{"compound": "Mo3WS3Te5", "space_group": "Pm", "method": "r2SCAN+rVV10", "lattice constant a [Å]": 5.843, "lattice constant b [Å]": 3.395, "lattice constant c [Å]": 14.07}
{"compound": "SnSrF6", "space_group": "R-3", "system": "Al_Sn, sublattice concentration 1/4", "method": "r2SCAN", "lattice constant a [Å]": 5.991, "lattice constant c [Å]": 14.97, "mean distance from the doped site to its 6 nearest neighbours [Å]": 1.803, "change in volume per atom [%]": -6.586}
{"compound": "orthorhombic InYO3", "system": "Ag_In, sublattice concentration 1/8", "method": "HSE06", "lattice constant a [Å]": 5.722, "lattice constant b [Å]": 8.339, "lattice constant c [Å]": 5.437, "mean distance from the doped site to its 6 nearest neighbours [Å]": 2.199, "change in volume per atom [%]": 0.673}
{"compound": "AlGa4InAs6", "space_group": "Pm", "method": "r2SCAN", "lattice constant a [Å]": 7.038, "lattice constant b [Å]": 4.059, "lattice constant c [Å]": 9.946}